{"compound": "LaC₃O₆H₃", "space_group": "R3m, #160", "method": "DD-RSH-CAM", "calculated band gap [eV]": 8.67}
{"compound": "MgCd3Hg2Se2Te4", "space_group": "P1", "method": "DFT (LDA)", "remark": "doubtful: the gap is so narrow that the bands may be inverted", "hole mass (harmonic mean over directions) [m_e]": 0.076}
{"compound": "SrY₂Ag₂Au", "space_group": "I4mm, #107", "method": "DFT-PBEsol", "elastic constant C33 [GPa]": 99.19, "elastic constant C44 [GPa]": 26.73, "highest zone-centre vibration of the computed cell [cm⁻¹]": 157.8, "Poisson's ratio (Hill average)": 0.305, "longitudinal speed of sound in a polycrystal [km/s]": 3.591, "transverse speed of sound in a polycrystal [km/s]": 1.901}
{"compound": "TiMoGeC3", "space_group": "P3m1", "system": "+1.6% biaxial strain in the (0001) plane", "method": "DFT (LDA)", "density of states within about 0.4 eV of the Fermi level [states/eV per atom]": 0.211}